DFT results

Calculations on the reaction O-Ge(OMe)3* + Te(SiMe3)2 → O-Ge(OMe)2(Te(SiMe3))* + SiMe3(OMe) (ligand swap with a co-reactant; following O-H* + Ge(OMe)4 → O-Ge(OMe)3* + MeOH; the grafted Ge is bonded to one O of the surface) on (101)-oriented alpha-cristobalite SiO2 with a silanol number of 4.9 OH/nm2 (all single silanols) (1.63 nm² cell) with rev-vdW-DF2//r2SCAN+rVV10 (remark: not checked against measurements) yield an E_ads before reaction (negative = bound) of -0.76 eV, a reaction energy from separated reactants to separated products of -1.12 eV, an E(separated products) − E(separated reactants) at the best site found of -1.20 eV, a reaction energy ΔEr before product desorption, referenced to the separated reactants of -1.60 eV and a desorption energy of the gaseous byproduct of 0.49 eV.